Calculated properties

1. amorphous HfO2 with 6.7 F per nm², reaction HfH3* + F* → Hf vacancy + HfH3F(g) at a top Hf atom (originally bonded to 5 F and 1 O), 1.19 nm² cell: HSE06-D3(BJ)//r2SCAN+rVV10 (remark: not checked against measurements; one patch of a glass that a learned potential made; the surface is metastable, as it has a lower form) energy to desorb the etch product 4.78 eV
2. fluorinated α-Al2O3(0001) with 10.2 F/nm², reaction Al(CH3)2* + F* → Al vacancy + AlF(CH3)2(g) at a top Al atom (originally bonded to 3 F and 3 O), 1.37 nm² supercell with the surface rebuilt: ωB97M-V//r2SCAN+rVV10 (remark: not checked against measurements; a state may be metastable; the starting site has a lower form; the surface has many rebuilt forms, and lower ones may exist) energy to desorb the etch product 3.29 eV